DFT results

W2B (Pbcn) / PBEsol / E_f: -0.12 eV/atom [measured: W2B (tetragonal C16 CuAl2-type, I4/mcm): formation enthalpy -65.3 kJ/mol (298 K)]
MgAuB4 (P6/mmm), superlattice, 2/2 stacking / WC / E_f: 0.26 eV/atom